Calculated properties

According to a mean-field microkinetic model on rev-vdW-DF2 (worse than guessing on published processes), thermal ALD of Ru on Ru(10-11) using RuO4 and N2H4 (doses: 10 Pa for 2 s then 100 Pa for 10 s, with 5 s purges) (remark: this model missed its lab check; self-limited growth; the precursor alone deposits more if its residues can form a compound) has a net Ru GPC at 400 °C of 4.1 atoms/nm².